[HSE06 hybrid DFT] alpha-Al2O3 (R-3c, no. 167), Ir at an interstitial site (Ir_i), charge -2, spin 1/2, about C1 symmetry, nucleus: Al with 4 O at 1.76 to 1.90 Å and 1 Ir at 2.25 Å, 2.25 Å from the atom with the most spin (remark: a lower, rearranged state exists): ²⁷Al quadrupolar coupling constant = 8.26 MHz, nuclear quadrupole coupling asymmetry η = 0.25, N↑ − N↓ in the atom's Voronoi cell = 0.000 electrons, Ns↑ − Ns↓ in the atom's PAW sphere = -0.001 electrons, p-projected spin magnetization within the atom's PAW sphere = -0.002 electrons